{"compound": "(001)-oriented Y₄CTe₂ surface", "space_group": "C2/m", "system": "21.8 Å film", "method": "MS-PBEl", "DOS within ~0.2 eV of EF [states/eV per atom]": 0.592}
{"compound": "(100)-oriented intermetallic AuSn surface", "space_group": "Pnma", "system": "13.0 Å film", "method": "TM", "remark": "doubtful", "DOS within ~0.2 eV of EF [states/eV per atom]": 0.383}